Calculated properties

Calculations on a (100)-oriented monoclinic MnFeF$_5$ surface (P2$_1$/c) with r2SCAN+U (remark: perhaps lowered by a distortion) yield a specific surface energy of 0.51 J/m^2.
With r2SCAN, we obtain for orthorhombic Zn$_2$In$_2$NbN$_5$ (Cmc2$_1$) (remark: the magnetic order is undecided) a maximum atomic magnetic moment μ$_{max}$ of 0.14 μ_B, a J$_s$ of 0.02 T and a modulus of the electron spin polarization P(E$_F$) of 53 %.
Calculations on Sr3AlWN5 (P21) with r2SCAN yield a calculated density of 5.41 g cm⁻³, a ΔE vs. competing phases of 66 meV per atom and an E$_{coh}$ of 5.30 eV per atom.
Calculations on cubic ordered V$_3$As$_{0.5}$P$_{0.5}$ (Pm$\bar{3}$) with r2SCAN yield an atomic volume of 12.6 A^3/atom.
Calculations on monoclinic NaMg$_2$Cr$_2$F$_{14}$ (C2/m) with r2SCAN+U (remark: the magnetic order is undecided) yield a maximum atomic magnetic moment μ$_{max}$ of 1.29 μ_B, a J$_s$ of 0.13 T, a modulus of the electron spin polarization P(E$_F$) of 100 % and an energetic preference for ferromagnetism over the lowest-lying alternative ordering of 0.0 meV per magnetic atom.
Calculations on hexagonal W$_7$N$_{12}$ (P$\bar{6}$2m) with the learned potential PET-MAD, at its own relaxed structure and not DFT's yield a mean atomic volume of the MLFF-optimized structure of 12.45 A^3/atom, a MLFF-predicted E$_{form}$ after MLFF relaxation of -0.225 eV per atom and a formation energy with respect to competing phases, with relaxations and energies from the same ML interatomic potential of 227 meV per atom.
Calculations on a (110)-oriented orthorhombic CaPbMgSnTe$_4$ surface (Pmmm) with r2SCAN+rVV10 yield a specific surface energy of 0.46 J/m^2.
With r2SCAN, we obtain for tetragonal RbTc$_4$O$_8$ (I4/m) a B$_0$ of 113 GPa.
Calculations on a (01$\bar{1}$2)-oriented rhombohedral Mn$_4$TiTc$_3$O$_{12}$ surface (R3c) with r2SCAN+U (remark: may be polar) yield a specific surface energy of 1.50 J/m^2.
Calculations on monoclinic Sr$_3$IrO$_5$ (C2/c) with HSE06 yield an atomic volume of 14.6 A^3/atom.
With r2SCAN, we obtain for Na3Li2Fe3Zr2Ti2O15 (P3) a formation energy of -2.56 eV per atom.
Calculations on tetragonal CeThO$_4$ (P4/mmm) with r2SCAN yield a shear elastic modulus of 83 GPa and an elastic modulus of 218 GPa.
Calculations on rhombohedral Ca$_2$RuIn (R3m) with r2SCAN yield a formation energy of -0.28 eV per atom.
Calculations on orthorhombic YF$_3$ (Cmcm) with HSE06 yield a calculated energy band gap of 9.89 eV.
Calculations on triclinic CaAg$_4$O$_3$ (P$\bar{1}$) with r2SCAN yield a formation energy of -0.89 eV per atom.
With r2SCAN, we obtain for orthorhombic Li$_5$AsO (Pnma) an atomic volume of 12.2 A^3/atom.